Computed values

Al₈Cu(100) surface (I4/mmm) (8.4 Å thick film) was studied in HISS, where its work function equals 3.76 eV.

BeNa₂Se₄Sn (I4̄2m) was studied in r²SCAN, where its formation energy equals -0.86 eV per atom.

Within HSE, a neutral S vacancy (site 3 of 3) in BeLa3CrS7 (P63) (24-atom cell, from the pure elements) (remark: not the ground state) is found to have an energy of formation of 2.29 eV.

A two-dimensional crystal of CdCl₂O₂Pb₂ (C2/m) (number of layers: 2) was studied in rev-vdW-DF2, where its CBM effective mass equals 0.49 m₀.